Nb6PtAl (Pm-3, #200) by PET-OMAD-S (machine-learned potential) (remark: without LO-TO splitting) => maximum zone-center phonon frequency (no LO-TO splitting) 275 cm^-1